Task: estimate the r²SCAN result for intermetallic TaRu2Ni3Al4 (space group P4mm).
Answer: reflectance at 589 nm 45.64 %, refractive index at 589 nm 2.926, extinction coefficient at 589 nm 2.473, refractive index at 193 nm 1.952 and extinction coefficient at 193 nm 2.231

Task: estimate the r²SCAN result for intermetallic IrRh6In (space group P4/mmm) (+3% strain along [001], no Poisson relaxation).
Answer: reflectance at 589 nm 76.42 %, refractive index at 589 nm 2.465, extinction coefficient at 589 nm 5.459, refractive index at 193 nm 0.898 and extinction coefficient at 193 nm 1.849